DFT results

MgAg3In3 (R-3), (10-11) surface, 12.7 Å film
functional: DFT-r2SCAN
surface energy: 0.79 J/m²